{"formula": "CuAgSnS₂Se", "sg": "P2₁, monoclinic", "xc": "LDA", "remark": "doubtful: it includes the strain energy of another functional's geometry", "energy of formation [eV per atom]": -0.3}
{"formula": "Ca3N2", "sg": "P-3m1", "case": "(11-20) surface, 7.7 Å film", "xc": "r²SCAN", "surface energy [J/m²]": 1.1}
{"formula": "stephanite (Ag₅SbS₄)", "case": "Cd dopant on a Sb site (Cd_Sb), 1 in every 4 substituted", "xc": "PBEsol", "calculated widest gap near the Fermi level [eV]": 0.484, "calculated gap between filled and empty levels [eV]": 0.000, "expt.": "undoped Ag5SbS4 (stephanite, Cmc21): band gap 1.6 eV"}
{"formula": "Ti₄NbCo₅", "sg": "P4/mmm, tetragonal", "xc": "PBEsol", "calculated band gap [eV]": 0.0}
{"formula": "LuSn₂", "sg": "Cmcm, orthorhombic", "case": "(001)-oriented surface, film thickness 6.4 Å", "xc": "PET-MAD-S 1.6 (machine-learned potential)", "surface energy [J/m²]": 1.1}
{"formula": "CrPt₅", "sg": "P4/mmm, tetragonal", "case": "(110)-oriented surface, film thickness 7.7 Å", "xc": "HSE06", "remark": "doubtful", "work function [eV]": 5.3}
{"formula": "FrCs3H4O4", "sg": "P1", "xc": "PET-MAD-S 1.6 (machine-learned potential)", "volume [Å³ per atom]": 19}
{"formula": "triclinic BiTaO₄", "case": "Sr dopant on a Ta site (Sr_Ta) (site 1 of 2), 1 in every 4 substituted", "xc": "r²SCAN", "substitution energy [eV]": 6.5}
{"formula": "YNiAu", "sg": "P2₁/c, monoclinic", "xc": "r²SCAN", "density of states within about 0.4 eV of the Fermi level [states/eV per atom]": 0.633}
{"formula": "Mg₂SiO₄", "sg": "P-3m1, trigonal", "case": "Be dopant on a Si site (Be_Si), 1 in every 6 substituted", "xc": "HSE06", "remark": "doubtful: the run may have ended in a false, metastable or unconverged electronic or spin state", "substitution energy [eV]": 7.4}
{"formula": "L21 ZrFe₂Si", "xc": "SOGGA11-X", "calculated widest gap near the Fermi level [eV]": 4.352, "calculated gap between filled and empty levels [eV]": 4.352}
{"formula": "Cs₂MnBr₆", "sg": "Fm-3m, cubic", "xc": "PET-OMat-S (machine-learned potential)", "energy of formation [eV per atom]": -1.4}
{"formula": "Ag₅Cu₂", "sg": "I4/mmm, tetragonal", "case": "(110)-oriented surface, film thickness 10.0 Å", "xc": "r²SCAN+SOC", "density of states within about 0.2 eV of the Fermi level [states/eV per atom]": 0.309}
{"formula": "MgSiO₃ post-perovskite", "case": "Cr dopant on a Si site (Cr_Si), 16.7% Cr doping", "xc": "r²SCAN", "net spin moment of the cell [μB]": 2, "largest spin moment on one atom [μB]": 1.829}
{"formula": "MgY2S4", "sg": "Cmc21", "xc": "TASK", "calculated widest gap near the Fermi level [eV]": 2.392, "calculated gap between filled and empty levels [eV]": 2.392, "expt.": "MgY2S4 (phase not stated): band gap 2.38 eV (monoclinic)"}
{"formula": "Fe₂CoSn", "sg": "F-43m, cubic", "case": "Pb dopant on a Sn site (Pb_Sn), 1 in every 8 substituted", "xc": "r²SCAN", "lattice constant a [Å]": 5.992, "mean distance from the doped site to its 8 nearest neighbours [Å]": 2.624, "change in volume per atom [%]": 0.960}